Simulation summary

Formula  Symmetry  Case  Method  Remark  Result
AgF₅Zr  Immm, no. 71  -  DFT (r2SCAN)  has imaginary modes  ion-clamped dielectric constant 2.28; lattice contribution to the static dielectric constant 7.73; optical refractive index 1.51; birefringence Δn 0.046; sub-bandgap reflectance 0.041; clamped-ion polarisability 8.93 Å³ per formula unit
Sc3IrO6  R-3  -  DFT (r2SCAN)  -  1D u_rms(Sc) at 0 K 0.040 Å; 1D u_rms(Ir) at 0 K 0.026 Å; 1D u_rms(O) at 0 K 0.053 Å
cadmium germanium nitride (CdGeN₂)  I4̄2d, no. 122  hole carriers  r²SCAN+SOC  The undoped crystal's own electrons and holes change the coefficient by 10 μV/K or more up to 10¹⁸ per cm³ at 900 K, and the second set's often at heavier doping and lower temperature too. Those values hang on the gap, and on giving electrons and holes the same relaxation time. r2SCAN usually makes a gap too narrow. HSE06 gives these bands a gap of 2.03 eV  thermoelectric power (TEP) at 300 K with doping of 1e+18 per cubic centimetre 675 uV/K; thermoelectric power (TEP) at 300 K with doping of 1e+19 per cubic centimetre 478 uV/K; thermoelectric power (TEP) at 300 K with doping of 1e+20 per cubic centimetre 293 uV/K; thermoelectric power (TEP) at 300 K with doping of 1e+21 per cubic centimetre 152 uV/K
BiInSe₂  R3m, no. 160  -  HSE06+SOC  -  intrinsic carrier conc. (T = 300 K) 9.4e+16 cm⁻³; intrinsic carrier conc. (T = 600 K) 1.9e+18 cm⁻³; intrinsic carrier conc. (T = 900 K) 9.5e+18 cm⁻³